an antiparallel bilayer of MoSe2 with its upper layer shifted 1/6 of the cell's long diagonal from AbA AcA stacking (sites lettered from the bottom, anions in capitals, AbA BaB is at 1/3) was studied in r2SCAN+rVV10 (remark: not checked against measurements), where its E − E(AbA BaB) equals 46.53 meV per unit cell and its vdW gap d_vdW (atomic plane to atomic plane) equals 3.594 Å.
Within r2SCAN+rVV10, a surface Ru atom (bonded to H and 9 Ru, and to Al of the adsorbate; 1.2 Å below the adsorbate-free surface's top heavy atom) beside intact adsorbed AlHMe2 on O-precovered Ru(0001) (0.25 ML, hcp sites, 2×2) (adsorption density 0.99 nm⁻²) (remark: partly dissociated, with a bond stretched by over 18%; at best metastable, as a reacted form is lower) is found to have a Ru-H bond distance of 1.67 Å, a shortest Ru–Ru bond of 2.59 Å, a d_max(Ru–Ru) of 2.73 Å and a distance from surface Ru to the bonded Al atom of the adsorbate of 2.96 Å.
Within HSE06 on r2SCAN geometries, a Zn atom (bonded to 4 O; 3.71 Å from the defect) at an O vacancy (charge 0; the missing O was bonded to 4 Zn; nearest metals Zn at 1.4 Å, Zn at 1.7 Å, Zn at 2.1 Å, Zn at 2.5 Å and Zn at 3.6 Å) in amorphous indium zinc oxide with an atomic In:Zn ratio of 1:5 (remark: such values missed their lab check; a learned potential made the glass) is found to have a C_Q (e²qQ/h) of ⁶⁷Zn of 18.3 MHz.
an N vacancy near the interface of Al2O3 on Al0.25Ga0.75N(0001) (1.5 Å into the Al0.25Ga0.75N from interface 1, the Ga face, (0001), of Al0.25Ga0.75N against Al2O3, at a site bonded to 1 Al + 3 Ga) was studied in TASK (remark: one site in one model; a metastable level in HSE06; the defect moves or rebonds away from this site; not converged with the cell's size; the same calculation in HSE06 missed its lab check), where its +3/+2 CTL relative to the Al0.25Ga0.75N VBM equals 1.17 eV and its +2/+1 CTL relative to the Al0.25Ga0.75N VBM equals 1.14 eV.
Within PBE0-D3(BJ), gaseous Cu(mmp) (mmp: 1-methoxy-2-methyl-2-propoxo) is found to have a shortest Cu-O bond length (center to ligand) of 1.822 Å, a maximum centre–ligand Cu–O bond distance of 2.271 Å, an IAO charge on the central Cu of 0.64 e and a net Bader charge on the Cu center of 0.61 e.
CH3CH2CH2 adsorbed on the Mo(110) surface was studied in rev-vdW-DF2 (remark: this method missed its lab check), where its formation energy w.r.t. CH4(g) + H2(g) equals 0.89 eV.
A Cu-for-Zn substitution complexed with a vacant Zn site in wurtzite zinc monoxide (space group P63mc) (charge -1, spin 1, about Cs symmetry, nucleus: Zn with 4 O at 1.96 to 2.01 Å, 3.28 Å from the atom with the most spin, mean of 2 alike) was studied in HSE (remark: the isotropic part lacks core polarization), where its ⁶⁷Zn Fermi contact parameter a equals -2.44 MHz and its ⁶⁷Zn anisotropic hyperfine constant b (A∥ = a + 2b) equals -0.23 MHz.
Within RPBE, a single Ru atom adsorbed on Os(0001) (remark: the same calculation in r2SCAN+rVV10 missed its lab check on metal adatoms; functionals disagree on its spin) is found to have an Ead, free-atom reference (negative for exothermic adsorption) of -5.166 eV.
Within HSE, Ga on C's site in 4H-SiC (space group P63mc) (on the 2b site with 4 Si neighbours at a mean 1.88 Å) is found to have a d_min(Ga–Si), q = -1 of 2.15 Å and a distance of the Ga atom from the lattice site, charge -1 of 0.00 Å.
a single Te atom adsorbed on a suspended 2H-MoTe2 monolayer was studied in rev-vdW-DF2 (remark: not checked against measurements), where its uncharged defect formation energy with solid tellurium as the reservoir equals 1.17 eV, its ΔEf, neutral charge state, Mo-rich conditions equals 1.43 eV and its ΔEf, neutral charge state, Te-rich conditions equals 1.17 eV.
the F_O defect in a-In-Ga-O (In/Ga = 3/1) (where the host O had bonds of 1.95 Å to Ga and 2.14, 2.26 and 2.45 Å to In, Fermi level at the bottom of the conduction band, with respect to 1/2 F2 and 1/2 O2) was studied in HISS (remark: a learned potential made the glass; not checked against measurements; one site in one model), where its formation energy in charge state +1 equals -0.74 eV.
Within HSE, P on Si's site in alpha-quartz SiO2 (space group P3221) (in its lowest form at each charge) (remark: not checked against measurements) is found to have a lowest eigenvalue of the elastic dipole tensor in charge state +1, with the Fermi level at the VBM (positive for lattice expansion) of -4.2 eV, a middle of the three eigenvalues of the elastic dipole P, charge state q = +1, Fermi level pinned at the VBM, P > 0 for expansion of -2.2 eV and an elastic dipole tensor, max. principal value (q = +1, EF at VBM, > 0 for expansion) of -1.6 eV.
Within RPBE, P substituting for Co at the coincidence interface of Si-terminated CoSi2(111) with N-terminated WC-type TaN(0001) (Γ = 1/0.86 atoms/nm², 7:12 interface supercell, twisted by 10.9°, TaN lattice strained -2.2% and -2.2%) (remark: not checked against measurements; an idealized interface, with no sites tried inside the TaN; a lower structure may exist; the clean interface may be only metastable) is found to have an E_seg at the most stable segregation site, relative to a substitutional site in bulk CoSi2 (negative if bound) of -0.42 eV.
Within rev-vdW-DF2, the band of the bend of OH bonded to three Hf (mixed with the bend of OH bonded to two Hf; antisymmetric Hf-O stretch of O bonded to three Hf; the lower in wavenumber of 2 such; one mode per cell) at the reacting site after the step O-H* + HfCl4 → O-HfCl3* + HCl on HfO2(001) (monoclinic, hydroxylated, 7.6 bridging OH/nm²) (simulation cell of 1.1 nm²) (remark: such values missed their lab check in r2SCAN+rVV10; the product may have lower forms; less sure, as it couples to atoms that were held) is found to have a harmonic normal-mode frequency of 555 cm⁻¹.
gaseous Mo(NH2)2 (name: diamidomolybdenum) was studied in ωB97M-V//ωB97X-D3(BJ), where its ΔE_relax (cation, neutral geometry → cation geometry) equals -0.38 eV and its energy change on structural relaxation of the anion after vertical electron attachment equals -0.05 eV.
Within r2SCAN-D4//ωB97X-D3(BJ), the reactant complex of the gas-phase addition Ta((CH3)3CN)(N(CH3)2)3 + BH3 → TaH(BH2NC(CH3)3)(N(CH3)2)3 (singlet spin state) (remark: not checked against measurements) is found to have a H − H(separated reactants) at 298 K of -195.6 kJ/mol.
Within RPBE on r2SCAN geometries, Zr on Al's site in CuAl2 (space group I4/mcm) (remark: not checked against measurements) is found to have a solution energy of Zr relative to bulk Zr and bulk Al of -0.61 eV.
dissociation of adsorbed AlBr2Cl into AlBrCl* and Br* on Al-terminated Al3Ta(110) was studied in harmonic transition-state theory on r2SCAN+rVV10//rev-vdW-DF2 (remark: the same calculation in rev-vdW-DF2 missed its lab check on barriers), where its log10 of the forward rate coefficient in s⁻¹ at 200 °C equals 7.3, its log10 of the forward rate coefficient in s⁻¹ at 300 °C equals 8.3, its log10 of the forward rate coefficient in s⁻¹ at 400 °C equals 9.0, its log10 kb (s⁻¹ per site, unit coverages) at 300 °C equals 11.4 and its log10 of the reactive sticking coefficient at 300 °C equals 0.0.
Within transition-state theory on HSE06-D3(BJ)//r2SCAN+rVV10 with a ωB97M-V cluster correction, the reaction GeCl2(g) + H* → GeHCl2* (insertion in a surface bond) at a surface Si atom on Si(001)-(2×1):H (simulation cell of area 2.36 nm²) (remark: not checked against measurements) is found to have a log10 surface reaction rate constant (s⁻¹, from the adsorbed state, 800 °C) of 6.4 and a log10 surface reaction rate constant (s⁻¹, from the adsorbed state, 1000 °C) of 7.4.
Within LAK ΔSCF on r2SCAN geometries, an O atom (neighbours Ga at 1.84 Å (which has 4 O), Ga at 1.87 Å (4 O), In at 2.18 Å (6 O)) in amorphous InGaZnO4 with a low mass density of 5.53 g cm⁻³ (quenched structure 4, no defects) (remark: not checked against measurements; a learned potential made the glass) is found to have an O 1s core-level binding energy shift relative to the O average in the defect-free film of 0.30 eV.
the gas-phase insertion SiH(CH3)3 + SiH2 → CH3Si(CH3)2SiH3 was studied in transition-state theory with Eckart tunneling on PW6B95-D3(BJ)//ωB97X-D3(BJ) (remark: the same calculation in ωB97M-V missed its lab check on rates; in ωB97M-V at 300 °C it's limited by collisions, so only an upper bound; a lower saddle may exist; overstated, as the saddle lies below the reactants; may be far slower at low pressure), where its log10 k at 100 °C (high-pressure limit, k in cm³ molecule⁻¹ s⁻¹) equals -9.3, its log10 k at 200 °C (high-pressure limit, k in cm³ molecule⁻¹ s⁻¹) equals -9.3, its log10 k at 300 °C (high-pressure limit, k in cm³ molecule⁻¹ s⁻¹) equals -9.2 and its log10 k at 400 °C (high-pressure limit, k in cm³ molecule⁻¹ s⁻¹) equals -9.2.
surface dissociation of adsorbed H2 to 2 adsorbed H atoms on the silicon-terminated (111) facet of CoSi2 was studied in optB88-vdW//rev-vdW-DF2 (remark: not checked against measurements), where its reaction energy for separately adsorbed reactants and products equals -0.55 eV.
A Rh-for-Mg substitution in B1 magnesium monoxide was studied in HSE, where its most positive stable charge state equals 2 e and its lower end of the stable charge-state range equals -1 e.
Within rev-vdW-DF2, dissociation of adsorbed C2H4 into 2 adsorbed CH2 on the Si-terminated NbSi2(10-12) surface is found to have a stretched C–C distance of the dissociating bond in the transition state of 2.04 Å, a magnitude of the TS imaginary frequency with the slab atoms held fixed of 414 cm⁻¹, a net atomic Bader charges summed over the adsorbate in the transition state of -1.56 e and a ZPE difference between transition state and initial state of -0.10 eV.
antipolar orthorhombic HfO2 (Pbca) with 12.5 cat.% Y, 6.25 cat.% Ge and charge-compensating oxygen vacancies (3.12% of O sites) (cell and ions relaxed to zero stress, single Hf26Y4Ge2O62 SQS cell) was studied in r²SCAN (remark: not checked against measurements), where its total energy difference with respect to the polar Pca2_1 polymorph equals 0.9 meV per formula unit.
the gas-phase dissociative electron attachment e⁻ + BCl3(PMe3) → BCl3⁻ + PMe3 was studied in r2SCAN-D4//ωB97X-D3(BJ) (remark: not checked against measurements), where its 0 K thermochemical threshold energy equals 0.65 eV.
the dissociation of SbHCl⁻ into SbCl and H⁻ in the gas phase was studied in ωB97M-V//ωB97X-D3(BJ) (remark: not checked against measurements), where its energy change on dissociation at 0 K equals 3.40 eV.
The (3 3 -2) surface of W (space group Im-3m) (unreconstructed, vicinal to (110)) was studied in RPBE on rescaled PBEsol geometries (remark: not checked against measurements), where its surface energy equals 3.41 J m⁻².
Within CCSD(T)//ωB97X-D3(BJ), RhCl → Rh + Cl (gas phase) (remark: not checked against measurements; a ground state's spin is unsure; an atom's spin-orbit lowering may be too small) is found to have a dissociation energy at 0 K of 3.47 eV.
Within transition-state theory on ωB97M-V//PBE0-D3(BJ), the gas-phase reaction ZnF2 + H2S → ZnF(SH) + HF (remark: not checked against measurements; the reactants first form a complex; the barrier from the reactants' complex may be much higher) is found to have a log10 k_eff (s⁻¹) per molecule at 100 Pa co-reactant pressure and 200 °C of 4.8, a log10 k_eff (s⁻¹) per molecule at 100 Pa co-reactant pressure and 300 °C of 4.6 and a log10 k_eff (s⁻¹) per molecule at 100 Pa co-reactant pressure and 400 °C of 4.5.
The initial uptake of (benzene)(1,3-cyclohexadiene)ruthenium with no inhibitor on bare TiN(100) surface versus an amorphous SiO2 surface with 4.1 OH per nm² (precursor pressure at the surface 10 Pa) was studied in transition-state theory on r2SCAN+rVV10 (no better than guessing on published processes) (remark: this method missed its lab check on sticking probabilities; first steps on ideal surfaces, not a film's selectivity; one patch of a glass that a learned potential made; the limits are for a further step that takes 1 s or no time; the slab has a lower form; this approach missed its lab check on selectivity; uptake on SiO2 may be too low; uptake on TiN(100) may be too high), where its lower bound on log10 of the TiN(100):SiO2 uptake-rate ratio at 150 °C equals 1.6, its lower bound on log10 of the TiN(100):SiO2 uptake-rate ratio at 250 °C equals 2.3, its lower bound on log10 of the TiN(100):SiO2 uptake-rate ratio at 350 °C equals 2.8, its upper bound on log10(r_TiN(100)/r_SiO2) at 150 °C equals 4.2, its upper bound on log10(r_TiN(100)/r_SiO2) at 250 °C equals 7.1 and its upper bound on log10(r_TiN(100)/r_SiO2) at 350 °C equals 9.0.
Within HSE06 on r2SCAN geometries, an O atom (bonded to 1 In and 2 Ga; 2.78 Å from the defect) at interstitial H (charge -1; as H on metal; nearest metals Ga at 1.6 Å, In at 2.5 Å, In at 2.7 Å, Ga at 3.2 Å and Ga at 3.3 Å) in amorphous InGaZnO_x (In/Ga/Zn molar ratio 3/2/1) (remark: such values missed their lab check; a learned potential made the glass; usually not the lowest form at this charge; includes a lasting rearrangement of the glass) is found to have a ¹⁷O NMR quadrupolar coupling parameter C_Q of 5.21 MHz.